DFT results

[r²SCAN+rVV10] Mn2TaS6 (space group C2/m): calculated band gap = 0.00 eV